Calculations on a Si vacancy near the interface of nitrided SiO2 on the polar faces of 4H-SiC (3.8 Å into the 4H-SiC from interface 2, the C face, (000-1), of 4H-SiC against nitrided SiO2, at a site bonded to 4 C) with TASK (remark: one site in one model; shallow levels aren't counted; the defect moves or rebonds away from this site; its rebonding leaves an atom further out short of a bond) yield a favoured charge state with the Fermi energy at the 4H-SiC VBM of 2 e and a stable charge state at the CBM of 4H-SiC of -3 e.